Computed values

Task: estimate the r2SCAN+rVV10 result for PtNiAl2 (I-4m2).
Answer: volume 13.1 Å³ per atom